Simulation summary

compound & space group & system & theory & result \\
\hline
ordered BaS$_{0.25}$Se$_{0.75}$ & Cmmm & - & HSE06 & calculated smallest direct gap 2.914 eV \\
AgAu$_{6}$CuSc$_{4}$ & I4mm & - & SCAN+rVV10 & volume 17.5 Å³ per atom \\
GaV2C MAX phase & - & (0001) in-plane biaxial strain of +3% & PBEsol & density of states within about 0.2 eV of the Fermi level 0.574 states/eV per atom; energy relative to the unstrained cell 21.19 meV/atom; mean in-plane stress, positive in tension 9.344 GPa \\
CaSiTe$_{4}$Zn & I$\bar{4}$ & - & r2SCAN & hole mass (harmonic mean over directions) 0.836 m_e; highest zone-centre vibration of the computed cell 367.8 cm⁻¹ \\